DFT results

compound & space group & system & theory & remark & electron affinity [eV] \\
\hline
HfPt$_{2}$O$_{6}$(10-11) surface & P-31m & 12.5 Å slab & DFT (r2SCAN) & - & 5.7 \\
InGa$_{3}$P$_{3}$As(11-20) surface & R3m & 5.9 Å slab & HISS & - & 4.7 \\
GdTiO3 & Pnma & (100) surface, 5.6 Å film & PBEsol+U+SOC & doubtful & 3.2 \\
Na$_{3}$Ba$_{3}$As$_{2}$Bi & - & (10-10)-oriented slab, ≈7-Å-thick layer with the outermost Ba substituted by Sr, indices in the ordered crystal's lattice basis & HISS & - & 2.2 \\
PdTl$_{2}$Br$_{2}$Cl$_{4}$(100) surface & I4/mmm & 13.9 Å slab & hybrid DFT (HSE06) & - & 6.0 \\
RbAgHgTe2 & C2/m & (100) surface, 13.7 Å film & DFT (r2SCAN) & - & 3.5 \\
SrSn2Se3 & - & (010) film, about 11 Å thick (on the ordered crystal's own axes), with S for the outermost Se & hybrid DFT (HSE06) & - & 3.1 \\
Te$_{2}$O$_{3}$F$_{2}$ & P-1 & freestanding sheet, 2 ML & HSE06+D3 & - & 3.3 \\
CaSn2Te3 & - & (001) film, about 13 Å thick ({110} on the underlying cubic axes), with Se for the outermost Te & hybrid DFT (HSE06) & - & 4.3 \\
In$_{2}$Al$_{3}$P$_{5}$(11-20) surface & R3m & 6.0 Å slab & DFT (r2SCAN) & - & 4.8 \\
TlInF$_{3}$(110) surface & C2/m & 16.7 Å slab & vdW-DF3-opt1 & - & 3.8 \\
K$_{2}$NaGaAs$_{2}$ & - & (010)-oriented slab, slab thickness of about 7 Å & DFT-PBEsol & - & 1.4 \\
KTlCl$_{2}$(11-20) surface & R3m & 10.8 Å slab & BLYP & - & 1.7 \\
RbMgAgTe$_{2}$(100) surface & I-4m2 & 11.2 Å slab & DFT-PBEsol & - & 3.0 \\
Hf2ZrSiC4 & P3m1 & (11-20) surface, 5.2 Å film & DFT (r2SCAN) & - & 2.9 \\
CsMnInCl6 & P312 & (11-20) surface, 13.1 Å film & hybrid DFT (HSE06) & - & 3.5 \\